According to r²SCAN+rVV10, Ba4SbAsO (I4mm, no. 107) has a vibrational Helmholtz energy A_vib at 50 K of 19 meV per atom, a vibrational Helmholtz energy A_vib at 100 K of 11 meV per atom, a vibrational Helmholtz energy A_vib at 200 K of -20 meV per atom, a vibrational Helmholtz energy A_vib at 298 K of -63 meV per atom, a vibrational Helmholtz energy A_vib at 600 K of -237 meV per atom and a vibrational Helmholtz energy A_vib at 1000 K of -527 meV per atom.

According to r²SCAN+U+rVV10, FeAs4F18 (P21/c, no. 14) has a vibrational Helmholtz energy A_vib at 50 K of 59 meV per atom, a vibrational Helmholtz energy A_vib at 100 K of 56 meV per atom, a vibrational Helmholtz energy A_vib at 200 K of 41 meV per atom, a vibrational Helmholtz energy A_vib at 298 K of 19 meV per atom, a vibrational Helmholtz energy A_vib at 600 K of -86 meV per atom and a vibrational Helmholtz energy A_vib at 1000 K of -282 meV per atom.

According to r²SCAN, PtSi2 (Pnnm, no. 58) has a vibrational Helmholtz energy A_vib at 50 K of 44 meV per atom, a vibrational Helmholtz energy A_vib at 100 K of 42 meV per atom, a vibrational Helmholtz energy A_vib at 200 K of 28 meV per atom, a vibrational Helmholtz energy A_vib at 298 K of 5 meV per atom, a vibrational Helmholtz energy A_vib at 600 K of -106 meV per atom and a vibrational Helmholtz energy A_vib at 1000 K of -312 meV per atom.

According to r²SCAN, TiHf3Ba4O12 (Amm2, no. 38) has a vibrational Helmholtz energy A_vib at 50 K of 54 meV per atom, a vibrational Helmholtz energy A_vib at 100 K of 51 meV per atom, a vibrational Helmholtz energy A_vib at 200 K of 39 meV per atom, a vibrational Helmholtz energy A_vib at 298 K of 17 meV per atom, a vibrational Helmholtz energy A_vib at 600 K of -87 meV per atom and a vibrational Helmholtz energy A_vib at 1000 K of -281 meV per atom.

According to r²SCAN, Ca2Al3O5(OH)3 (Cmce) has a vibrational Helmholtz energy A_vib at 50 K of 121 meV per atom, a vibrational Helmholtz energy A_vib at 100 K of 120 meV per atom, a vibrational Helmholtz energy A_vib at 200 K of 114 meV per atom, a vibrational Helmholtz energy A_vib at 298 K of 102 meV per atom, a vibrational Helmholtz energy A_vib at 600 K of 35 meV per atom and a vibrational Helmholtz energy A_vib at 1000 K of -103 meV per atom.

At the r²SCAN level, Li2MgSiO4 (P21/c) shows a vibrational Helmholtz energy A_vib at 50 K of 87 meV per atom, a vibrational Helmholtz energy A_vib at 100 K of 87 meV per atom, a vibrational Helmholtz energy A_vib at 200 K of 82 meV per atom, a vibrational Helmholtz energy A_vib at 298 K of 71 meV per atom, a vibrational Helmholtz energy A_vib at 600 K of 6 meV per atom and a vibrational Helmholtz energy A_vib at 1000 K of -133 meV per atom.

According to r²SCAN, RuCaO4 (I41/amd, no. 141) has a vibrational Helmholtz energy A_vib at 50 K of 61 meV per atom, a vibrational Helmholtz energy A_vib at 100 K of 59 meV per atom, a vibrational Helmholtz energy A_vib at 200 K of 46 meV per atom, a vibrational Helmholtz energy A_vib at 298 K of 25 meV per atom, a vibrational Helmholtz energy A_vib at 600 K of -77 meV per atom and a vibrational Helmholtz energy A_vib at 1000 K of -268 meV per atom.

At the r²SCAN level, tetragonal VEuO4 (I41/amd, no. 141) shows a vibrational Helmholtz energy A_vib at 50 K of 69 meV per atom, a vibrational Helmholtz energy A_vib at 100 K of 67 meV per atom, a vibrational Helmholtz energy A_vib at 200 K of 57 meV per atom, a vibrational Helmholtz energy A_vib at 298 K of 38 meV per atom, a vibrational Helmholtz energy A_vib at 600 K of -52 meV per atom and a vibrational Helmholtz energy A_vib at 1000 K of -227 meV per atom.

At the r²SCAN+U level, NiVO4 (C2/m) shows a vibrational Helmholtz energy A_vib at 50 K of 75 meV per atom, a vibrational Helmholtz energy A_vib at 100 K of 74 meV per atom, a vibrational Helmholtz energy A_vib at 200 K of 67 meV per atom, a vibrational Helmholtz energy A_vib at 298 K of 53 meV per atom, a vibrational Helmholtz energy A_vib at 600 K of -24 meV per atom and a vibrational Helmholtz energy A_vib at 1000 K of -181 meV per atom.

At the r²SCAN level, Sr3Si2B6O16 (P-1) shows a vibrational Helmholtz energy A_vib at 50 K of 107 meV per atom, a vibrational Helmholtz energy A_vib at 100 K of 106 meV per atom, a vibrational Helmholtz energy A_vib at 200 K of 100 meV per atom, a vibrational Helmholtz energy A_vib at 298 K of 89 meV per atom, a vibrational Helmholtz energy A_vib at 600 K of 27 meV per atom and a vibrational Helmholtz energy A_vib at 1000 K of -105 meV per atom.

According to r²SCAN, Ag2CrO4 (Pnma) has a vibrational Helmholtz energy A_vib at 50 K of 57 meV per atom, a vibrational Helmholtz energy A_vib at 100 K of 52 meV per atom, a vibrational Helmholtz energy A_vib at 200 K of 34 meV per atom, a vibrational Helmholtz energy A_vib at 298 K of 7 meV per atom, a vibrational Helmholtz energy A_vib at 600 K of -112 meV per atom and a vibrational Helmholtz energy A_vib at 1000 K of -325 meV per atom.

According to r²SCAN+U, A-site-ordered perovskite Fe4Cu3SmO12 has a vibrational Helmholtz energy A_vib at 50 K of 67 meV per atom, a vibrational Helmholtz energy A_vib at 100 K of 66 meV per atom, a vibrational Helmholtz energy A_vib at 200 K of 59 meV per atom, a vibrational Helmholtz energy A_vib at 298 K of 44 meV per atom, a vibrational Helmholtz energy A_vib at 600 K of -37 meV per atom and a vibrational Helmholtz energy A_vib at 1000 K of -200 meV per atom.